DFT results

crystal; space group; case; functional; result
SrAl₂Sb₂O₇; R3̄; -; r2SCAN+rVV10; formation energy from the elements -2.57 eV per atom
CdAlSbTe(112̄0) slab; R3m; against: CdTe; band alignment in G0W0 (on r2SCAN's bands); "ionization energy (G0W0) 5.88 eV; conduction-band discontinuity ΔEC with respect to CdTe (one-shot GW) 0.62 eV; G₀W₀ VBO for holes coming from CdTe -0.41 eV; limiting energy barrier from CdTe calculated with one-shot GW -0.41 eV"
potassium orthostannate; P1̄; -; r2SCAN; formation energy from the elements -1.68 eV per atom
Cr₃Ni₁₂Zn(100) slab; P4/mmm; -; PBEsol; surface energy per unit area 2.68 J/m2